Simulation summary

Q: What does r²SCAN give for Mg2Ir [Cmcm]?
A: The EFG tensor eigenvalue Vzz for Ir is -19.1 ×10²¹ V/m², the electric field gradient asymmetry η at the iridium nucleus is 0.06, the magnitude of e²qQ/h at the Ir site is 377 MHz and the highest nuclear quadrupole resonance frequency of iridium is 189 MHz.

Q: What does r²SCAN give for SrPtGa2Ge [Imm2]?
A: The EFG tensor eigenvalue Vzz for Pt is 9.38 ×10²¹ V/m² and the electric field gradient asymmetry η at the platinum nucleus is 0.65.

Q: What does r²SCAN give for CaY2Ir2 [P4/mbm]?
A: The EFG tensor eigenvalue Vzz for Ir is -4.69 ×10²¹ V/m², the electric field gradient asymmetry η at the iridium nucleus is 0.59, the magnitude of e²qQ/h at the Ir site is 92.5 MHz and the highest nuclear quadrupole resonance frequency of iridium is 48.9 MHz.

Task: estimate the r²SCAN result for Ba2Sr2Pt [P4/mmm].
Answer: EFG tensor eigenvalue Vzz for Pt -6.23 ×10²¹ V/m² and electric field gradient asymmetry η at the platinum nucleus 0.00

Task: estimate the r2SCAN+rVV10 result for Cu2HgSnSe4 [Pmn21].
Answer: EFG tensor eigenvalue Vzz for Hg -2.79 ×10²¹ V/m² and electric field gradient asymmetry η at the mercury nucleus 0.47

Task: estimate the r²SCAN result for BaSr2Au [R-3m].
Answer: EFG tensor eigenvalue Vzz for Ba -3.57 ×10²¹ V/m², magnitude of e²qQ/h at the Ba site 20.4 MHz, highest nuclear quadrupole resonance frequency of barium 10.2 MHz, EFG tensor eigenvalue Vzz for Sr 0.61 ×10²¹ V/m² and electric field gradient asymmetry η at the strontium nucleus 0.00

Task: estimate the r²SCAN result for La2AuSi2 [C2/m].
Answer: EFG tensor eigenvalue Vzz for Au 34.3 ×10²¹ V/m², electric field gradient asymmetry η at the gold nucleus 0.14, magnitude of e²qQ/h at the Au site 453 MHz and highest nuclear quadrupole resonance frequency of gold 227 MHz

Task: estimate the r2SCAN+rVV10 result for Bi2Sn2Te5 [P-3m1].
Answer: EFG tensor eigenvalue Vzz for Bi 2.70 ×10²¹ V/m², magnitude of e²qQ/h at the Bi site 27.5 MHz, highest nuclear quadrupole resonance frequency of bismuth 4.59 MHz and EFG tensor eigenvalue Vzz for Sn -4.81 ×10²¹ V/m²